We ran r2SCAN+rVV10 on P63/mmc Sm(0001) on Pm-3m PrCd(110), fit 4 and found that its work of separation is 1.92 J/m², its shortest distance across is 3.07 Å and its contact potential is -0.0536 eV.
We ran r2SCAN+rVV10 with HSE06 band edges on SrO(100) with an InSb(110) overlayer and found that its valence offset (film less substrate) is 2.25 eV and its conduction offset (film less substrate) is -2.43 eV.
When a vertical PtSeTe/PtTe₂ heterostructure of monolayers is calculated with r2SCAN+rVV10 with HSE06 band edges, the electron barrier from the lower sheet into the upper is 0.194 eV.
When Pmc21 ScAlN2(100) [wurtzite (11-20)] on Cmc21 BaZnF4(110), fit 2 is calculated with r2SCAN+rVV10 with HSE06 band edges, the valence offset (film less substrate) is 3.33 eV and the conduction offset (film less substrate) is 0.370 eV.
We ran r2SCAN+rVV10 with HSE06 band edges on Rb₂Se(110) with a KErS₂(101̄4) overlayer (remark: 4f levels left out) and found that its valence offset (film less substrate) is -0.249 eV and its conduction offset (film less substrate) is 0.319 eV.
When cubic GeTe(111) covered by TaO₂(110) is calculated with r2SCAN+rVV10 (remark: this method failed a lab check: work of separation), the work of separation is 0.918 J/m².
We ran HSE06 + SOC on Al0.125Ga0.875N/AlN on GaN(0001) (remark: this method failed a lab check: barrier for holes) and found that its hole barrier from the first layer into the second is 0.400 eV.
We ran r2SCAN+rVV10 with HSE06 band edges on trigonal SiO₂(101̄0) with a ScPO₄(110) overlayer and found that its valence offset (film less substrate) is -0.712 eV and its conduction offset (film less substrate) is -1.87 eV.
We ran r2SCAN+rVV10 with HSE06 band edges on Si(100) with a LaN(100) overlayer and found that its valence offset (film less substrate) is -0.369 eV and its conduction offset (film less substrate) is -0.843 eV.
When ScOBr on arsenene is calculated with r2SCAN+rVV10, the binding energy is 9.61 meV/Å², the spacing is 3.65 Å and the interface dipole is -0.0741 eV.
We ran r2SCAN+rVV10 on Imm2 SrSi6N8(100) on Fm-3m CaO(100) and found that its work of separation is 1.67 J/m², its shortest distance across is 1.78 Å and its interface dipole is 4.08 eV.
We ran r2SCAN+rVV10 on CuGaS₂(110) covered by GdAlO₃(100) and found that its work of separation is 1.40 J/m², its shortest distance across is 1.90 Å and its interface dipole is -1.11 eV.